Simulation summary

We ran rev-vdW-DF2 on TiCl$_4$ adsorbed on TiN(111) terminated by a complete O layer on the sites of the next N layer (coverage 1.08 × 10¹⁴ cm⁻², molecular state) (remark: not checked against measurements; an idealized termination) and found that its adsorption energy, negative when adsorption is favourable is -0.38 eV. When tetragonal ZrO$_2$:Zn,W (P42/nmc, 3.12% Zn and 3.12% W relative to all cations) (fully relaxed, single Zr$_{30}$ZnWO$_{64}$ SQS) is calculated with DFT (LDA) (remark: not checked against measurements), the ⟨ε$_∞$⟩ is 5.62. We ran r2SCAN ΔSCF on r2SCAN+rVV10 geometries on a Hf atom (in Cl3H2Hf2O3; bonded to 3 O, and to 2 O of the surface) of the adsorbed product of the step Hf-O-H* + HfCl4 → Hf-O-HfCl3* + HCl (earlier: HfCl4 binds at O-H and loses Cl as HCl, then H2O replaces the grafted group's Cl with OH, releasing HCl (three times)) on α-cristobalite SiO$_2$(101) surface with 4.9 single silanol groups per nm² (adsorbate coverage of 0.61 per nm²) (remark: not checked against measurements; the product may have lower forms; less sure for a transition metal in a compound) and found that its Hf 4f7/2 BE shift from Hf with 4 bonded Cl neighbors in HfCl$_4$ vapor is -1.17 eV, its initial-state Hf 4f7/2 chemical shift referenced to Hf bonded to 4 Cl atoms in the free HfCl$_4$ molecule is -0.82 eV and its screening contribution to the Hf 4f7/2 binding energy shift with respect to Hf bound to 4 Cl atoms in gaseous HfCl$_4$ is -0.35 eV. We ran optB88-vdW//rev-vdW-DF2 on the H dissociation step AlH(N(CH$_3$)$_3$)(ad) → Al(N(CH$_3$)$_3$)(ad) + H(ad) on the Al/Rh-terminated RhAl(110) slab (remark: the same calculation in rev-vdW-DF2 missed its lab check) and found that its activation energy from the adsorbed reactant is 0.05 eV. When the reaction of HF(aq) with the silicon nitride model cage Si$_4$(NH)$_6$ that breaks the Si–N bond of Si(NH$_2$)-NH at one corner (remaining corners terminated with H) (reactants plus 3 explicit H2O, etchant conc. 1 M, direct non-adduct route) is calculated with LC-ωPBE-D3(BJ)/SMD//B3LYP-D4 (remark: this method missed its lab check; ωB97M-V's Si-N barriers are far below those from measured etch rates), the activation free energy at 25 °C (largest rise from the reactants or any earlier minimum) is 3.8 kJ mol⁻¹ and the log10 of the reaction rate per bond in 1/s from the Eyring equation at 25 °C with 1 M etchant is 12.1. We ran DFT-r2SCAN on layered hexagonal (held flat) Al0.75Sc0.25N with Y on 8.33% of the cation sites (clamped to the wurtzite phase's (0001) plane at +3% biaxial strain, one quasi-random Al32Sc12Y4N48 cell) (remark: not checked against measurements) and found that its energy difference from the wurtzite film, E − E$_{film}$(wurtzite) is 120.6 meV per formula unit. We ran HSE06 + Boltzmann transport with a constant mean free path on PtZr [Cmcm] (at the r2SCAN equilibrium geometry, lattice constants ordered a < c < b) (remark: the same calculation in r2SCAN missed its lab check; the lattice has imaginary phonons at 295 K in one or more functionals) and found that its apparent carrier concentration from the magnitude of the mean Hall coefficient at 295 K is 1.67 ×10²² cm⁻³ and its ratio of Hall mobility to mean free path (in nm) at 295 K is 2.00 cm²/(V s). When hydroxylated m-HfO$_2$($\bar{1}$11) (2.3 terminal and 2.3 bridging OH nm⁻²) after exchange of 3.1 OH nm⁻² for Br (1.31 nm² supercell) is calculated with r2SCAN+rVV10 (remark: from a provisional projection), the ICOHP_avg,before of retained Hf–O back bonds for surface Hf that ends up bonded to 1 added Br is -4.40 eV and the post-modification mean ICOHP of surviving back bonds to O at surface Hf bonded to 1 added Br is -4.48 eV. We ran r2SCAN+rVV10 on the reaction P-O + HCl → P-Cl + H-O of one molecule with one P-O bond in amorphous phosphosilicate with a 1:8 phosphorus-to-silicon atom ratio (represented by Si$_{32}$P$_4$O$_{74}$) (in the product formed at one bond taken as typical, 1.56 Å long, attacked P 4-fold coordinated by O, leaving O attached to 1 P and 1 Si at 144° from the bond) (remark: the glass is a bond-switching model) and found that its q$_{Bader}$(attacked P) is 3.56 e, its Bader charge on the leaving O atom is -1.47 e, its Bader effective charge of the Cl atom originating from the molecule is -0.63 e and its Bader charge on the transferred H atom is 0.67 e. We ran r2SCAN+rVV10 on the reaction Ge-S + H2O → Ge-OH + H-S of one molecule with one Ge-S bond in amorphous GeS2 (at one 2.23 Å bond picked as typical, with the attacked Ge bonded to 4 S, and the leaving S to 2 Ge at an angle of 109° to the bond, with the molecule beside it, before it reacts) (remark: a learned potential made the glass; other bonds change too) and found that its q$_{Bader}$(attacked Ge) is 1.39 e, its Bader charge on the leaving S atom is -0.70 e, its Bader effective charge of the O atom originating from the molecule is -1.28 e and its Bader charge on the transferred H atom is 0.63 e. We ran DFT-r2SCAN on an In atom (bonded to 5 O; 3.90 Å from the defect) at interstitial H (charge -1; as H on metal; nearest metals In at 1.9 Å, In at 2.0 Å, In at 2.9 Å, In at 3.1 Å and In at 3.1 Å) in non-crystalline In$_2$O$_3$ (remark: not checked against measurements; a learned potential made the glass; usually not the lowest form at this charge; without the cell's charged background, about 0.2 eV higher per unit of positive charge; with the core hole its sign may differ) and found that its initial-state ΔBE(In 1s) vs. the In mean in the defect-free film is 0.55 eV and its initial-state chemical shift of the In 1s XPS binding energy from the same atom's defect-free value is 0.10 eV. We ran DFT-PBEsol on antipolar orthorhombic (Pbca) ZrO2 with Bi on 12.5% of the cation sites and compensating vacancies on 3.12% of the O sites (stress-free, one quasi-random Zr28Bi4O62 cell) (remark: not checked against measurements) and found that its computed electronic band gap (counting any defect levels) is 2.53 eV.